First-principles data

Within DFT (PBEsol), a neutral tellurium-site vacancy (V_Te) (6-fold site) in CsGdTe3Zn in Cmcm (36-atom simulation cell) is found to have a total spin moment m_s of the cell of 42 Bohr magnetons and a highest spin moment of any atom of 6.935 Bohr magnetons.
Within r2SCAN+rVV10, a lead-on-gallium substitution (Pb_Ga) in ordered LiIn0.5Ga0.5Se2 in I-4 (site fraction 1/5) is found to have a total spin moment m_s of the cell of 1 Bohr magnetons and a highest spin moment of any atom of 0.143 Bohr magnetons.
Within r2SCAN meta-GGA, a neutral manganese self-interstitial (Mn_i) in MnWO4 (manganese(II) tungstate) in Cmcm (36-atom simulation cell) (remark: not the ground state) is found to have a total spin moment m_s of the cell of 33 Bohr magnetons and a highest spin moment of any atom of 4.303 Bohr magnetons.
Within vdW-DF-cx, a neutral indium-site vacancy (V_In) (site 3 of 8) in ordered InP0.625As0.375 in P3m1 (48-atom simulation cell) is found to have a total spin moment m_s of the cell of 1.093 Bohr magnetons and a highest spin moment of any atom of 0.572 Bohr magnetons.